1. 2H-Ag: DFT (r2SCAN) density of states within about 0.2 eV of the Fermi level 0.268 states/eV per atom, mean Fermi velocity 14.26 10⁵ m/s
2. monoclinic Pb₃MgI₈ (space group P2/m, No. 10): HSE06@PBE calculated smallest direct gap 3.170 eV
3. tetragonal CuLiO (space group I4/mmm, No. 139), (110) surface plane, 12.0 Å slab: rigid-ion Morse (force field) surface energy 0.32 J/m²
4. cubic TiH₂, (110) surface plane, 4.7 Å slab: DFT (PBE) work function 3.27 eV
5. monoclinic GaAl₃In₄S₃Se₅ (space group Pm, No. 6): PBE+D3(BJ) mean distance from Ga to its 4 nearest neighbours 2.540 Å, mean distance from Al to its 4 nearest neighbours 2.453 Å
6. trigonal Mo₃NbS₇Se (space group P3m1, No. 156), neutral Nb_Mo center (site 2 of 3), cell size N_atoms = 36: PBE+D3(BJ) (remark: doubtful) density of states within about 0.4 eV of the Fermi level 0.281 states/eV per atom
7. Sn3Se4S2 (space group P-1), sheet, 2 layers: r2SCAN+D3(BJ) electron affinity 5.23 eV
8. monoclinic AlGa₆InN₈ (space group Cm, No. 8), neutral Al_Ga center (site 6 of 6), cell size N_atoms = 32: PBE0@PBE calculated widest gap near the Fermi level 3.247 eV, calculated gap between filled and empty levels 3.247 eV
9. rhombohedral NaNCO (space group R3m, No. 160), (112̄0) surface plane, 8.6 Å slab: DFT (PBEsol) electron affinity 1.61 eV
10. monoclinic SnCdCu₂O₄ (space group C2/m, No. 12), (010) surface plane, 8.1 Å slab: DFT (PBEsol) mean distance to the nearest neighbour 1.901 Å, distance between the film's outermost nuclei 6.711 Å, shortest distance between two atoms 1.792 Å
11. monoclinic Zr₆Hf₂C₃N₅ (space group C2, No. 5): PET-MAD-S 1.6 (machine-learned potential) volume 12.4 Å³ per atom
12. monoclinic PtSnS₄ (space group C2/m, No. 12), sheet, 2L: PBE+D3(BJ) cleavage energy 0.40 J/m²
13. monoclinic Au₇InO₄ (space group C2/m, No. 12), neutral Hᵢ center, 36-atom supercell, elemental reference states: MACE-MPA-0 (machine-learned potential) defect formation energy -0.03 eV
14. hexagonal BiTeI (space group P6₃mc, No. 186), sheet, 2L: r2SCAN+D4 (remark: doubtful) electron affinity 3.91 eV
15. trigonal SnSiGe₂ (space group P3m1, No. 156), Al_Sn center (next to 4 Ge), 1 in every 8 substituted: DFT (LDA) substitution energy -0.14 eV
16. orthorhombic Al₃In₃P₂As₄ (space group C222, No. 21): MACE-MPA-0 (machine-learned potential) energy of formation -0.37 eV per atom